* GaAlO3 (R-3), (11-20) surface, 7.4 Å film: DFT-PBE surface energy 1.51 J m⁻²
* (10$\bar{1}$0)-oriented ordered In$_{0.5}$Ga$_{0.5}$N surface (R$\bar{3}$m, no. 166), 3.7 Å thick film: DFT-r2SCAN (remark: doubtful: it includes the strain energy of another functional's geometry) surface energy 1.77 J m⁻²
* (11$\bar{2}$0)-oriented Ge1 Hg1 Sb2 surface (R3m, no. 160), 4.5 Å thick film: DFT-r2SCAN (remark: doubtful: it includes the strain energy of another functional's geometry) surface energy 0.25 J m⁻²
* LiAgF2 (Pmn21), (100) surface, 9.4 Å film: WC surface energy 0.39 J m⁻²
* Sr (Fm-3m), (001) surface, 9.0 Å film: RPBE (remark: doubtful: it includes the strain energy of another functional's geometry) surface energy 0.29 J m⁻²
* (11$\bar{2}$0)-oriented Ir1 Ru1 Si4 surface (R$\bar{3}$m, no. 166), 7.6 Å thick film: DFT-PBEsol surface energy 1.58 J m⁻²
* (11$\bar{2}$0)-oriented Cu1 Te2 Y1 surface (P3m1, no. 156), 8.6 Å thick film: PET-OMat-S (machine-learned potential) surface energy 0.42 J m⁻²
* (11$\bar{2}$0)-oriented Al2 Th1 surface (P6/mmm, no. 191), 6.6 Å thick film: BLYP (remark: doubtful: it includes the strain energy of another functional's geometry) surface energy 1.06 J m⁻²
* (0 1 0)-oriented Ta1 W1 surface (Cmmm, no. 65), 11.5 Å thick film: DFT-r2SCAN (remark: doubtful: it includes the strain energy of another functional's geometry) surface energy 2.91 J m⁻²
* K2PtS2 (Immm), (010) surface, 6.9 Å film: RPBE (remark: doubtful: it includes the strain energy of another functional's geometry) surface energy 0.38 J m⁻²
* (1 0 0)-oriented ordered W$_{0.5}$Mo$_{0.5}$N surface (Pmm2, no. 25), 12.8 Å thick film: DFT-PBEsol surface energy 2.16 J m⁻²
* (1 1 1)-oriented CaF2-type nickel disilicide surface, 9.3 Å thick film: DFT-PBEsol surface energy 1.21 J m⁻²
* (0001)-oriented magnesium metagermanate ilmenite surface, 9.2 Å thick film: DFT-r2SCAN (remark: doubtful: it includes the strain energy of another functional's geometry) surface energy 1.15 J m⁻²
* (11$\bar{2}$0)-oriented N3 Nb1 Ti1 Zr1 surface (P3m1, no. 156), 6.2 Å thick film: DFT-PBEsol surface energy 2.71 J m⁻²
* (0 1 0)-oriented Al1 As3 Ga1 In1 surface (Cm, no. 8), 8.3 Å thick film: DFT-PBE surface energy 0.54 J m⁻²
* (11$\bar{2}$0)-oriented δ′-niobium nitride surface, 7.5 Å thick film: DFT-PBE surface energy 2.54 J m⁻²